First-principles data

Compound	Symmetry	Case	Theory	Remark	Lattice constant a [Å]	Lattice constant c [Å]	Mean distance from the doped site to its 12 nearest neighbours [Å]	Change in volume per atom [%]
Mn-Fe-Pt-Ni compound Mn₂Fe₃Pt₂Ni₃	P4mm	point defect Au(Ni) (site 2 of 3), 8.33% Au	r2SCAN meta-GGA	not the ground state	2.732	17.44	2.672	1.249